Calculated properties

At the HSE06-D3(BJ)//r2SCAN+rVV10 level, the reaction Y* + 3 F* + SiH4(g) → Y vacancy + YHF2(g) + SiH3F(g) at a top Y atom (originally bonded to 3 O and 3 F) on fluorinated bixbyite Y2O3(111), with 3.1 F per nm² (1.94 nm² cell) (remark: r2SCAN+rVV10 missed its lab check on which materials etch) shows an energy change of the overall reaction per etched atom of 9.78 eV. According to r2SCAN molecular dynamics, one impact of a neutral 50 eV Ar atom on chlorinated monoclinic HfO2(-111) with 2.3 terminal and 6.9 bridging Cl per nm² (normal incidence, aimed at a point 0.1 Å from the middle of the widest gap between the top atoms, trajectory passing 0.14 Å from O 0.6 Å below the top and 1.89 Å from Hf 0.1 Å below the top, slab at 0 K) (remark: the slab is thin for this impact; one trajectory, not a mean) has a max. Ar depth relative to the highest host atom (positive below, negative above) of 3.61 Å. According to r2SCAN+rVV10//rev-vdW-DF2, (C5H5)Hf(N(CH3)2)(a) → Hf(N(CH3)2)(a) + C5H5(a) over Hf/N-terminated HfN(100) (remark: the same calculation in rev-vdW-DF2 missed its lab check; close to its periodic image, so may depend on the cell's size) has an Ea from the adsorbed reactant of 2.04 eV. According to PBEsol ΔSCF on r2SCAN+rVV10 geometries, a C atom (bonded to 3 H and C; 1.8 Å above the adsorbate-free surface's top heavy atom; one of 2 alike) of intact adsorbed GaEt3 on β-Si3N4(0001) with 6.0 OH and 6.0 NH per nm² (coverage 0.67 per nm²) (remark: its lab check passed, but had no case like this; the surface is metastable, as it has a lower form) has a BE(C 1s) relative to E_vac of the surface prior to adsorption (single-line experimental calibration) of 289.52 eV. At the RPBE on r2SCAN geometries level, Na migration by the interstitial mechanism in Ta2AlC (P63/mmc) (remark: not checked against measurements) shows a migration barrier within the (001) plane of 0.19 eV, an upper bound on the 3D migration barrier of 8.33 eV and a formation energy of the highest transition state for Na migration, referenced to bulk Na of 4.98 eV. At the r2SCAN + one-dimensional multiphonon theory with HSE06 coupling level, a Mo dopant on an Al site in wurtzite AlN (total spin moment of 1 μB in the +2 charge state and 2 μB in the +1 charge state) (remark: from an extrapolated curve; other routes probably dominate; such values missed their lab check badly, and real capture can be far faster) shows a hole capture cross section by direct multiphonon emission at 300 K for the defect in charge state +1 of 8.1e-22 cm². At the PBEsol level, wurtzite GaN with Ca on 8.33% of the cation sites and Zr on 8.33% of the cation sites ((0001) film at +2% biaxial strain, one quasi-random Ga40Ca4Zr4N48 cell, lowest unconstrained path found for polarization reversal in 48 formula units) (remark: not checked against measurements) shows a polarization switching barrier of 76.1 meV per formula unit. At the r2SCAN level, dissolved Pd in Mo3Al (Pm-3n) (rich limits set by the pure elements or spontaneous vacancies, ignoring other compounds) (remark: this method missed its lab check; this route is in doubt) shows an equilibrium Ea for Mo-vacancy-assisted diffusion from the ground-state site, Mo-rich of 6.32 eV and a Q (V_Mo mechanism, equilibrium, Al-rich, from the most stable site) of 5.47 eV. At the HSE06 ΔSCF level, an O atom (bonded to 2 Si at 1.60 to 1.61 Å with an angle of 155°; 5.3 Å from the defect's centre; 6.1 Å into the amorphous SiO2 from the other interface) at an O vacancy (charge +1; spin moment 1 μB; 4.6 Å into the amorphous SiO2 from the interface) in a stack of SiO2-covered 4H-SiC(1-100) (remark: atoms' shifts narrowly missed their lab check; one small model of the interface; the mean of any spin-split line; atoms move off their sites) shows an O 1s core-level shift (CLS) referenced to the same atom in the defect-free cell of 0.15 eV. According to PBEsol, antipolar orthorhombic (Pbca) ZrO2 with Gd on 12.5% of the cation sites and compensating vacancies on 3.12% of the O sites (clamped to the polar phase's (111) plane at 0% biaxial strain, in its own lowest orientation, one quasi-random Zr28Gd4O62 cell) (remark: not checked against measurements) has a smallest pseudocubic lattice constant of 5.084 Å, an intermediate pseudocubic lattice parameter of 5.150 Å and a pseudocubic long-axis length of 5.251 Å. According to r2SCAN, a Zn atom (bonded to 5 O; to 4 O without the defect; 3.92 Å from the defect) at an O vacancy (charge 0; the missing O was bonded to 1 In and 3 Zn; nearest metals Zn at 1.7 Å, Zn at 1.8 Å, In at 2.2 Å, Zn at 2.7 Å and In at 3.0 Å) in amorphous indium zinc oxide with an atomic In:Zn ratio of 1:2 (remark: such values missed their lab check; a learned potential made the glass; it may ionize in a larger cell; includes a lasting rearrangement of the glass) has an electric quadrupole interaction constant C_Q(⁶⁷Zn) of 18.2 MHz and a quadrupole asymmetry parameter η of 0.31. According to RPBE on rescaled rev-vdW-DF2 geometries, near-surface F out-diffusion in tetragonal MoSi2(112) (Si-terminated) (4.8 F/nm² adlayer (4/cell), weakest-bound atom, 2.15–4.3 Å deep → subsurface ≤ 2.15 Å deep, most stable site of each range, rest on the surface) (remark: not checked against measurements; metastable, as a structure with a displaced host atom lies lower; not the effective barrier, as the route passes a lower minimum that would trap the atom) has an ETS − EIS without zero-point energy of 1.12 eV.